DFT results

According to Meep, on r2SCAN with the gap of HSE06, Ga2GeTe [I-42d] has an efficiency of a flat lens's zone at 365 nm of 11.3 %. At the Meep, on r2SCAN+rVV10 with the gap of HSE06 level, tetragonal ZrPbO₄ [I4₁/a, No. 88] shows an efficiency of a flat lens's zone at 365 nm of 43.8 %. At the Meep, on r2SCAN with the gap of HSE06 level, tetragonal SnGa₄Sb₂Te [I-42m, No. 121] shows an efficiency of a flat lens's zone at 365 nm of 11.8 %. At the Meep, on r2SCAN with the gap of HSE06 level, monoclinic Ag₂TeO₃ [P2₁/c, No. 14] shows an efficiency of a flat lens's zone at 365 nm of 84 %. According to Meep, on r2SCAN with the gap of HSE06, monoclinic Al₃GaN₄ [Pm, No. 6] has an efficiency of a flat lens's zone at 365 nm of 66.5 %. At the Meep, on r2SCAN with the gap of HSE06 level, monoclinic Al₃YN₄ [Cm, No. 8] shows an efficiency of a flat lens's zone at 365 nm of 75.9 %. According to Meep, on r2SCAN with the gap of HSE06, orthorhombic ZnY₂S₄ [Pnma, No. 62] has an efficiency of a flat lens's zone at 365 nm of 87.3 %. According to Meep, on r2SCAN with the gap of HSE06, BiGaTeO6 [P-31c] has an efficiency of a flat lens's zone at 365 nm of 75.5 %. According to Meep, on r2SCAN with the gap of HSE06, La3SiN4F [Pnma] has an efficiency of a flat lens's zone at 365 nm of 76.2 %. At the Meep, on r2SCAN with the gap of HSE06 level, monoclinic TaZr₃Ca₃LiO₁₂ [P2₁, No. 4] shows an efficiency of a flat lens's zone at 365 nm of 62.1 %. According to Meep, on r2SCAN with the gap of HSE06, tetragonal Al₃AgAs₂Te₂ [P-4m2, No. 115] has an efficiency of a flat lens's zone at 365 nm of 18.8 %. According to Meep, on r2SCAN with the gap of HSE06, chalcopyrite CdSiAs₂ has an efficiency of a flat lens's zone at 365 nm of 11.4 %. According to Meep, on r2SCAN with the gap of HSE06, rhombohedral HfCaN₂ [R-3m, No. 166] has an efficiency of a flat lens's zone at 365 nm of 13.4 %. According to Meep, on r2SCAN with the gap of HSE06, monoclinic Sc₂GeO₅ [C2/c, No. 15] (gap: HSE06, wavelength: 365, pitch: 164, height: 372) has an efficiency of a flat lens's zone at 365 nm of 61.5 %. According to Meep, on r2SCAN with the gap of HSE06, monoclinic Sr₂Na₄SiAs₄ [Cc, No. 9] has an efficiency of a flat lens's zone at 365 nm of 11.6 %. At the Meep, on r2SCAN+rVV10 with the gap of HSE06 level, rhombohedral B₆As [R-3m, No. 166] shows an efficiency of a flat lens's zone at 365 nm of 88 %.